First-principles data

At the DFT (PBEsol) level, nickel replacing iron (Ni$_{\mathrm{Fe}}$) in Mn$_{3}$FeAl$_{4}$ [P4/mmm] (sublattice concentration 1/4) shows a unit-cell edge length a of 2.784 angstrom, a c-axis lattice parameter of 12.75 angstrom, a mean distance between the dopant and its 8 nearest neighbours of 2.453 angstrom and a volumetric strain based on volume per atom of 1.138 %.
According to r2SCAN meta-GGA, silicon replacing aluminum (Si$_{\mathrm{Al}}$) in CaAu$_{8}$Al$_{4}$ [C2/m] (sublattice concentration 1/8) has a unit-cell edge length a of 10.67 angstrom, a cell parameter along the b axis of 9.097 angstrom, a c-axis lattice parameter of 5.542 angstrom, a mean distance between the dopant and its 10 nearest neighbours of 2.727 angstrom and a volumetric strain based on volume per atom of -0.329 %.
According to r2SCAN meta-GGA, Nb$_{6}$RuIn [Pm$\bar{3}$] has a unit-cell edge length a of 5.218 angstrom.
At the r2SCAN meta-GGA level, aluminum replacing boron (Al$_{\mathrm{B}}$) in Ta$_{5}$B$_{2}$Ge [I4/mcm] (25% Al substitution) shows a unit-cell edge length a of 6.367 angstrom, a c-axis lattice parameter of 11.70 angstrom, a mean nearest-neighbor distance d$_{NN}$ of the dopant site of 2.244 angstrom and a volumetric strain based on volume per atom of 4.660 %.
According to HSE06 hybrid DFT, ordered In$_{0.8}$Ga$_{0.2}$As [I$\bar{4}$m2] has a unit-cell edge length a of 4.258 angstrom, a c-axis lattice parameter of 30.16 angstrom, a crystallographic density D$_{x}$ of 5.489 g/cm3, a mean nearest-neighbour (NN) spacing of 2.597 angstrom and a minimum atomic pair distance r$_{min}$ of 2.514 angstrom.
At the r2SCAN meta-GGA level, phosphorus replacing sulfur (P$_{\mathrm{S}}$) in Cu$_{2}$InBS$_{4}$ [I$\bar{4}$] (sublattice concentration 1/20) shows a unit-cell edge length a of 5.227 angstrom, a c-axis lattice parameter of 10.26 angstrom, a mean nearest-neighbor distance d$_{NN}$ of the dopant site of 1.960 angstrom and a volumetric strain based on volume per atom of 0.299 %.
At the r2SCAN meta-GGA level, gold replacing palladium (Au$_{\mathrm{Pd}}$) in L12 PdCu$_{3}$ [Pm$\bar{3}$m] (sublattice concentration 1/8) shows a unit-cell edge length a of 3.679 angstrom, a mean distance between the dopant and its 12 nearest neighbours of 2.623 angstrom and a volumetric strain based on volume per atom of 0.587 %.
At the DFT (PBEsol) level, N substituting for O (site 4 of 4) in MgMn4O8 [C2] (1 in 16) shows a unit-cell edge length a of 9.523 angstrom, a cell parameter along the b axis of 5.508 angstrom, a c-axis lattice parameter of 6.307 angstrom, a mean distance between the dopant and its 4 nearest neighbours of 1.957 angstrom and a volumetric strain based on volume per atom of -0.731 %.
At the DFT (PBEsol) level, CuInCr$_{4}$Se$_{8}$ [I$\bar{4}$m2] shows a unit-cell edge length a of 7.425 angstrom and a c-axis lattice parameter of 10.50 angstrom.
According to r2SCAN meta-GGA, zinc replacing gallium (Zn$_{\mathrm{Ga}}$) in HfCuGaAl [Pmmm] (sublattice concentration 1/8) has a unit-cell edge length a of 3.935 angstrom, a cell parameter along the b axis of 3.949 angstrom, a c-axis lattice parameter of 4.039 angstrom, a mean distance between the dopant and its 12 nearest neighbours of 2.794 angstrom and a volumetric strain based on volume per atom of -0.009 %.
According to r2SCAN meta-GGA, KIrS$_{2}$ [R$\bar{3}$m] has a unit-cell edge length a of 3.707 angstrom and a c-axis lattice parameter of 20.12 angstrom.
At the r2SCAN meta-GGA level, chlorine replacing phosphorus (Cl$_{\mathrm{P}}$) (9-fold site) in MgCo$_{6}$P$_{4}$ [P$\bar{6}$m2] (sublattice concentration 1/12) shows a unit-cell edge length a of 6.513 angstrom, a c-axis lattice parameter of 3.352 angstrom, a mean distance between the dopant and its 9 nearest neighbours of 2.289 angstrom and a volumetric strain based on volume per atom of 0.781 %.